Calculated properties

formula  space group  system  method  remark  result
TaNbW₂Co₈  P3m1  -1.5% uniaxial strain along [1-100]  PET-OMat-S (machine-learned potential)  -  cell volume per atom 12.3 Å3/atom
C₄H₅BrClN₃  P-1  -  rVV10  doubtful  harmonic mean of the directional hole effective masses 1.627 mₑ
Rh4CoAl5  P4/mmm  -  SevenNet-0 (machine-learned potential)  -  elastic stiffness c44 61.21 GPa; ν_VRH 0.384; speed of sound (longitudinal, polycrystalline) 5.735 km s⁻¹; isotropic aggregate VS 2.486 km s⁻¹; Debye temperature from elastic constants 353.7 K
Ba₃SiSe  Imma  -  HSE06  -  CBM effective mass 0.38 mₑ